Computed values

- Na3NiGa2O6 in C2/m, #12: r2SCAN+U enthalpy of formation -1.86 eV per atom
- Pd2AuSi4 in R-3m, #166: r2SCAN λ_dip (reflectance) 440 nm, reflectivity at the bottom of the spectral dip 49 %
- Sc2Rh5Sn in Pbam, #55, 119Sn Mössbauer resonance: r2SCAN Sn Mössbauer isomer shift with respect to CaSnO3 or SnO2 1.38 mm/s, electric quadrupole splitting at the tin nucleus 0.46 mm/s, Vzz at the Sn nucleus -5.07 ×10²¹ V/m², ηQ(Sn) 0.72
- CsRb2MnBr5 in I4/mcm, #140: r2SCAN+U+rVV10 shifted to the HSE06 gap RI at 589 nm (polarization ⊥ c) 1.74, nc(589 nm) 1.76
- VNiZn2 in P4/mmm: r2SCAN density of states at the Fermi level 0.25 per eV per atom
- Rb4SiS4 in P42/nmc, #137: r2SCAN+rVV10 V/N 31.0 Å^3/atom
- LaCoAl5 in P4/mmm: r2SCAN V/N 18.4 Å^3/atom
- CrCo2ZnN in P4/mmm, #123: r2SCAN imaginary part of the interband dielectric function at 3 eV 11, imaginary part of the interband dielectric function at 5 eV 10
- C38H24Co2N6O10 in P-1, #2: r2SCAN+rVV10 shifted to the HSE06 gap principal refractive index at 589 nm (25° from a) 1.56, n(589 nm) at 30° from the b axis 1.95, principal refractive index at 589 nm (axis inclined 55° to c) 2.10
- ordered CuGe0.75Si0.25O3 in Pmm2, #25: r2SCAN+rVV10 E above hull 64 meV atom⁻¹, atomization energy per atom 4.96 eV per atom, theoretical density 4.96 g cm⁻³
- YAgP2 in P4/nmm, #129: r2SCAN imaginary part of the interband dielectric function at 3 eV 11, imaginary part of the interband dielectric function at 5 eV 8.6
- MgCo2B6 in Immm, #71: r2SCAN Co 3d electron count per atom (filled states) 7.8, centroid of the occupied Co 3d PDOS (EF = 0) -2.76 eV, B 2p electron count per atom (filled states) 2.7, centroid of the occupied B 2p PDOS (EF = 0) -5.49 eV
- InTa2S4 in Imm2, #44: r2SCAN absolute value of eQV_zz/h at the tantalum nucleus 706 MHz, highest ν_NQR(Ta) 151 MHz
- Ba2ZnGa4Si3 in P-4m2: r2SCAN imaginary part of the interband dielectric function at 3 eV 18, imaginary part of the interband dielectric function at 5 eV 6.8
- C14H16N2O2S in P-1, #2: r2SCAN+rVV10 C11 36.2 GPa, C12 7.8 GPa, C13 8.4 GPa, C22 28.6 GPa, C23 8.1 GPa, C33 20.8 GPa
- Na3PtSc3O8 in R-3m: r2SCAN + SOC valence-band spin splitting 0.00 meV, linear-in-k valence-band spin-splitting parameter 0.00 eV Å, spin-orbit-induced spin splitting in the conduction band 0.00 meV, k-linear conduction-band spin-splitting coefficient 0.00 eV Å
- HgPu2F7 in P-1, #2: r2SCAN+U Hg 5d electron count per atom (filled states) 10, centroid of the occupied Hg 5d PDOS (EF = 0) -4.23 eV, Pu 6d electron count per atom (filled states) 1.0, centroid of the occupied Pu 6d PDOS (EF = 0) -5.85 eV, Pu 5f electron count per atom (filled states) 4.8, centroid of the occupied Pu 5f PDOS (EF = 0) -2.14 eV
- CsGaGeO4 in P63, #173: r2SCAN density of states effective mass for electrons 0.39 mₑ, Nc at room temperature 6.2e+18 cm^-3, energy separation between the two lowest conduction bands 1.68 eV, hole effective mass 6.9 mₑ, hole density-of-states effective mass 18 mₑ, valence band effective density of states Nv at room temperature 2e+21 cm^-3
- spinel zinc thiochromite in Fd-3m, #227: r2SCAN Zn 3d electron count per atom (filled states) 10, centre of gravity of the occupied Zn 3d states with respect to the top of the valence band -6.64 eV, Cr 3d electron count per atom (filled states) 4.7, centre of gravity of the occupied Cr 3d states with respect to the top of the valence band -2.06 eV, S 3p electron count per atom (filled states) 4.8, centre of gravity of the occupied S 3p states with respect to the top of the valence band -2.93 eV
- Ca2NiMnO6 in P312, #149: r2SCAN+U electron effective mass in the ab plane 4.9 mₑ, me*[001] 2.3 mₑ
- CaCd3F8 in Pm-3m, #221: r2SCAN shifted to the HSE06 gap photon energy hν at the 10 per micron onset of direct absorption 6.94 eV, coefficient of direct absorption for 589 nm light 0.00 per μm, theoretical maximum power conversion efficiency of a 0.5 μm thick solar cell from direct absorption 0.0 %
- Y2Ni4Ga3 in Cmce, #64: r2SCAN nearest-neighbour bond length d(Ni–Ga) 2.43 angstrom, nearest-neighbour bond length d(Y–Ni) 2.76 angstrom
- PbMnIn2I6 in R3, #146: r2SCAN+U+rVV10 centre of gravity of the occupied In 5s states with respect to the top of the valence band -2.49 eV, In 5p electron count per atom (filled states) 0.9, I 5p electron count per atom (filled states) 5.4, centre of gravity of the occupied I 5p states with respect to the top of the valence band -1.91 eV
- Mg5Ni6In in Cmmm: r2SCAN ħω_p 5.42 eV, Fermi velocity vF (rms) 6.97 ×10⁵ m/s, ρλ 12.8 ×10⁻¹⁶ Ω m², ħω_p,min 5.33 eV, maximum plasma frequency 5.53 eV, resistivity scaling figure of merit ρλ for the best axis 12.1 ×10⁻¹⁶ Ω m²